Computed values

Compound  Case  Functional  Remark  log10 of the first-order rate constant for reaction of the adsorbed species, in s⁻¹, at 250 °C
a-SiO2 (4.1 OH/nm²)  reaction BuCCH → C6H9* + H* (by C-H scission, opening one of the surface's Si-O bonds; BuCCH = 1-hexyne), A = 1.45 nm², P = 10 Pa  transition-state theory on optB88-vdW//r2SCAN+rVV10  r2SCAN+rVV10 missed its lab check on sticking probabilities; a higher saddle may lie on the way; one patch of a glass that a learned potential made; the slab has a lower form; with estimated vibrations  -8.3